Calculated properties

Calculations on cubic Fe₂MgO₄ (No. 227) with r²SCAN+U yield a distance to the next valence band of its spin of 0.02 eV.

With DFT-r2SCAN, we obtain for SrSc2O4 (Fd-3m) a mean Bader basin volume (Sr) of 18.6 Å³, a mean Bader basin volume (Sc) of 8.7 Å³ and a mean Bader basin volume (O) of 15.8 Å³.